| Formula | Case | Theory | Remark | Result |
|---|---|---|---|---|
| Ni substituting for Si at the Σ5 (310)[001] symmetric tilt grain boundary in fluorite NiSi2 | antisite areal density 1/0.92 nm⁻² | r²SCAN | not checked against measurements | E_seg,min (from a substitutional site in bulk NiSi2, negative if bound) 0.26 eV |
| S substituting for Si at the metastable form of the coincidence interface of Si-terminated NiSi2(111) with N-terminated TiN(111) | solute on an Si site 1.8 Å from the interface, one per 0.88 nm², 7:12 cell match, 10.9° rotation, TiN strain -2.8% and -2.8% | r²SCAN | not checked against measurements; an idealized interface, with no sites tried inside the TiN; the clean interface may be only metastable; the solute relaxes over 1 Å off that site | E_seg relative to a substitutional site in bulk NiSi2 (negative if bound) -0.93 eV |